DFT results

When Ba2CuFeO3S (space group P4/nmm) (-2.4% biaxial strain in the (100) plane) is calculated with PBEsol+DMFT, the largest lasting magnetic moment of any d shell in the paramagnetic regime is 4.668 Bohr magnetons and the largest instantaneous d-shell magnetic moment is 4.699 Bohr magnetons.